First-principles data

Crystal  Space group  Case  Theory  Result
copper  #225  pair of substitutional molybdenum (replacing copper) and interstitial nitrogen atoms, supercell of 108 sites, pair distance 1.84 Å, 4 shared host neighbours, N with 5 neighbouring Cu  r²SCAN  relaxation volume difference ΔΩ_rel (pair minus sum of isolated defects) 0.6 Å3; largest shift in position of any host atom 0.18 Å; Mo Bader charge 0.86 e; d_min(Mo-Cu) 2.56 Å; off-centre shift of molybdenum relative to its lattice site 0.08 Å; N Bader charge -1.23 e
aluminum  #225  complex of two titanium atoms replacing two aluminum atoms, separated by 2.86 Å, their lattice sites by 2.82 Å, 4 host atoms adjacent to both, 108-site supercell  r²SCAN  relaxation volume difference ΔΩ_rel (pair minus sum of isolated defects) 0.4 Å3; largest shift in position of any host atom 0.04 Å; Ti Bader charge 0.88 e; d_min(Ti-Al) 2.79 Å; off-centre shift of titanium relative to its lattice site 0.02 Å